First-principles data

When the Σ43 (556)[1-10] symmetric tilt grain boundary in bcc Mo is calculated with r²SCAN, the d_min(Mo-Mo) is 2.42 angstrom.

When the band of the torsion of CH3 bonded to Si (one mode per cell) at the reacting site after the step O-H* + SiMe2(NMe2)2 → O-SiMe2(NMe2)* + HNMe2 on hydroxylated (-111) face of monoclinic-phase HfO2 with singly coordinated OH at 2.3 nm⁻² and bridging OH at 2.3 nm⁻² (1.3 nm² supercell) is calculated with PBEsol (remark: such values missed their lab check in r2SCAN+rVV10; the product may have lower forms; less sure, as it couples to atoms that were held), the ω_harm is 301 cm⁻¹.

When a B-on-C substitution in 4H-SiC (k configuration on the C sublattice, M(q = 0) = 1 μ_B, M(q = -1) = 0 μ_B) is calculated with HSE06 (remark: such values missed their lab check), the reorganization energy in charge state 0, from the optimized geometry of charge state -1 is 0.34 eV, the electron–phonon coupling strength (Huang–Rhys factor) in charge state 0, from the geometry of charge state -1 is 4.8, the effective phonon frequency ħΩ for charge state 0 in the 0/-1 configuration coordinate diagram is 61 meV, the reorganization energy in charge state -1, from the optimized geometry of charge state 0 is 0.42 eV, the electron–phonon coupling strength (Huang–Rhys factor) in charge state -1, from the geometry of charge state 0 is 5.4 and the effective phonon frequency ħΩ for charge state -1 in the 0/-1 configuration coordinate diagram is 71 meV.

We ran HSE06 on a N interstitial in baddeleyite (ZrO2) (charge 0, spin 1/2, about C1 symmetry, nucleus: O with 1 N at 1.38 Å and 3 Zr at 2.18 to 2.35 Å, 1.38 Å from the atom with the most spin) (remark: this charge is never the stable one) and found that its isotropic hyperfine parameter a for ¹⁷O is -21.5 MHz, its ¹⁷O anisotropic hfi parameter (A∥ − a)/2 is -37.7 MHz, its electric quadrupole interaction constant eQV_zz/h of O-17 is -9.44 MHz, its electric field gradient asymmetry parameter is 0.29, its local spin population from Voronoi analysis is 0.201 electrons and its s-orbital spin population in the atom's PAW sphere is 0.004 electrons.